r2SCAN on HSE06 geometries predicts that In_Si in 4H-SiC (4H polytype, charge 0, spin 1/2, on the hexagonal site of Si, about C1 symmetry, nucleus: C with 4 Si at 1.89 to 1.90 Å, 2.89 Å from the atom with the most spin) (remark: in a test radical the isotropic part was over 25% off the all-electron value) has an isotropic ¹³C hyperfine coupling a of 16.9 MHz and an axial ¹³C hyperfine coupling b (A∥ = a + 2b) of 10.5 MHz.